Simulation summary

[r2SCAN+rVV10//rev-vdW-DF2] RhCp(CO)2 adsorbed on Rh(111) precovered with 12.7 H per nm², 1.57 nm² cell (remark: the same calculation in rev-vdW-DF2 missed its lab check on clean surfaces; the slab's lower magnetic state isn't used): surface binding energy of the adsorbate, Eb (negative if bound) = -3.04 eV
[HSE06 ΔSCF on r2SCAN+rVV10 geometries] clean AlN(10-10), surface Al atom (bonded to 3 N, and to O of the adsorbate; 0.1 Å below the adsorbate-free surface's top heavy atom) beside intact adsorbed iPrOH, coverage 1.08 per nm² (remark: its lab check passed, but had no case like this; its calibration, in a metal, may not carry over; at best metastable, as a reacted form is lower): EB(Al 2p3/2) (adsorbate-free surface E_vac = 0, calibrated to one experimental line) = 78.02 eV
[LC-ωPBE-D3(BJ)/SMD//B3LYP-D4] aqueous cleavage of the Si-Sb bond of SiH2(OH)-SbH2 (a cluster model of antimony-doped silicon) by OH⁻, 3 further explicit waters, etchant at 1 mol/L, associative path (remark: this method missed its lab check): Gibbs free energy of activation ΔG‡ at 25 °C for the greatest climb from the reactants or any previously reached minimum = 54.1 kJ/mol, base-10 logarithm of the per-bond Eyring rate in s⁻¹ at 25 °C and an etchant concentration of 1 mol L⁻¹ = 3.3
[r2SCAN] monolayer NbOCl2 in the NbOI2 structure, at +2% strain along the halogen-bridged axis with the other axis held, uniform polarization reversal at fixed lattice (remark: not checked against measurements): switching barrier = 28.38 meV per 8-atom cell
[scalar-relativistic LDA] two-atom system of uncharged Li and Bi in free space, lowest electronic state found, head-on collision, by centre-of-mass energy (remark: not checked against measurements; lacks spin-orbit coupling, which matters here): apsis of the collision at 1 eV = 1.817 Å, apsis of the collision at 3 eV = 1.652 Å, apsis of the collision at 10 eV = 1.352 Å, apsis of the collision at 30 eV = 1.076 Å, apsis of the collision at 100 eV = 0.801 Å
[RPBE//rev-vdW-DF2] ε-TaN(10-11) slab with a layer of C adatoms on its N-terminated surface, 1.12 nm² cell (remark: not checked against measurements; lies above a mixture of thinner and denser layers in rev-vdW-DF2): E_f per adsorbate at 4.5 nm⁻² (average, referenced to CH4(g) and H2(g)) = 2.54 eV, E_f per adsorbate at 5.4 nm⁻² (average, referenced to CH4(g) and H2(g)) = 2.71 eV
[r2SCAN] C15 CaPt2 (Fd-3m): a-axis lattice constant = 7.652 Å [measured: a = 7.629 Å (C15 Cu2Mg type)]
[optB88-vdW//rev-vdW-DF2] Br atom adsorbed on Mo(110) at a Br precoverage of 6.2 nm⁻², 1.12 nm² cell (remark: the same calculation in rev-vdW-DF2 missed its lab check on clean surfaces): surface binding energy of the adsorbate, Eb (negative if bound) = -3.71 eV, E_ads − E_ads(clean surface), positive if weaker = 0.31 eV
[HSE06] α-quartz SiO2 (P3221), Cr on Si's site, charge 0, spin 1, about C2 symmetry, nucleus: Cr with 4 O at 1.74 Å, part of the defect and with the most spin (remark: transition-metal guests' couplings missed their lab check; the orbital term is left out, and may be large): Fermi contact hyperfine coupling of ⁵³Cr = 25.8 MHz, axial part (A∥ − A_iso)/2 of the ⁵³Cr hyperfine tensor = -0.35 MHz
[r2SCAN] strontium- and germanium-codoped wurtzite AlN, with 8.33% and 8.33% of cation sites occupied, respectively, stress-free, one quasi-random Al40Sr4Ge4N48 cell, single domain (remark: not checked against measurements): piezoelectric coefficient e33 = 1.28 C m⁻², piezoelectric coefficient e31 = -0.42 C m⁻², piezoelectric coefficient e15 = -0.38 C m⁻², e31,eff of a substrate-clamped thin film = -0.83 C m⁻²
[transition-state theory on RPBE with PBEsol's prefactor] a single Ru adatom at an A step (with a square microfacet), with Al in every third site of its edge, of Ru(0001) (remark: the same calculation in r2SCAN+rVV10 missed its lab check on barriers; the added element's arrangement is assumed; the prefactor is assumed, and may be tenfold off): rate constant k(25 °C) per path for descent of the step by the exchange mechanism = 45000 s⁻¹, rate constant k(100 °C) per path for descent of the step by the exchange mechanism = 1.7e+06 s⁻¹, rate constant k(250 °C) per path for descent of the step by the exchange mechanism = 1.1e+08 s⁻¹, rate constant k(400 °C) per path for descent of the step by the exchange mechanism = 1.1e+09 s⁻¹
[r2SCAN with a full core hole] amorphous In-Ga-Zn oxide (In:Ga:Zn = 1:3:6), O atom (of a hydroxyl; neighbours Ga at 2.01 Å (which has 4 O), Zn at 2.07 Å (4 O), In at 2.27 Å (5 O); H at 1.013 Å; 1.01 Å from the defect) at interstitial H (charge +1; as a hydroxyl; nearest metals Ga at 2.4 Å, In at 2.6 Å, In at 2.6 Å, Zn at 2.7 Å and Zn at 2.9 Å) (remark: such values missed their lab check; a learned potential made the glass): chemical shift of the O K absorption edge onset vs. the same atom with the defect absent = 1.96 eV, change in oxygen K-edge X-ray absorption centroid energy from that of the same atom without the defect = 0.91 eV
[ωB97M-V//r2SCAN+rVV10] SiH3Cl/Ge(100)-p(2×2), clean surface with buckled dimers, coverage 0.78 per nm², intact (remark: the same calculation in r2SCAN+rVV10 missed its lab check; at best metastable, as a reacted form is lower in r2SCAN+rVV10): adsorption energy, negative when adsorption is favourable = -0.56 eV
[r2SCAN+rVV10] amorphous Si3N4 with 4.3×10¹⁴ cm⁻² NH2 and 4.3×10¹⁴ cm⁻² NH, reaction Ru(tmm)(CO)3 → Ru(tmm)(CO)2* + CO (Ru(tmm)(CO)3 = tricarbonyl(trimethylenemethane)ruthenium) at a full inhibitor layer of butyltrihydroxysilane (bound by Si(nBu)(OH)3 + NH2* → SiC4H11O3* + NH3; 3.4 per nm²), less one molecule per cell,, 1.16 nm² cell (remark: not checked against measurements; its edge-sharing tetrahedra may be unusually reactive; one patch of a glass that a learned potential made; the reference layer relaxed to a lower form; the slab has a lower form): apparent barrier (transition state vs. separated reactants) = 1.48 eV, transition-state energy relative to the adsorbed state = 2.21 eV, increase in TS energy caused by the inhibitor, relative to the uninhibited surface, each at its best site = 0.56 eV, reaction energy from the separated reactants to the adsorbed products = 1.10 eV, reaction energy from the separated reactants to the separated products = 1.10 eV
[r2SCAN] m-HfO2, substitutional Ag on the Hf site (Ag_Hf), charge -3, atom: O with 2 Hf at 1.94 to 2.02 Å and 1 Ag at 2.25 Å, 2.3 Å from the defect: QTAIM atomic charge of O in the ground state = -1.23 e, Δq_Bader(O) relative to the pristine bulk = 0.06 e
[r2SCAN with half a core hole] amorphous Ga2O3 (a-Ga2O3), O atom (neighbours Ga at 1.90 Å (which has 4 O), Ga at 1.91 Å (4 O), Ga at 1.96 Å (5 O); 2.48 Å from the defect) at an O vacancy (charge +2; the missing O was bonded to 3 Ga; nearest metals Ga at 2.3 Å, Ga at 2.4 Å, Ga at 2.7 Å, Ga at 3.0 Å and Ga at 3.3 Å) (remark: such values missed their lab check; a learned potential made the glass): chemical shift of the O K absorption edge onset vs. the same atom with the defect absent = -0.14 eV, change in oxygen K-edge X-ray absorption centroid energy from that of the same atom without the defect = -0.39 eV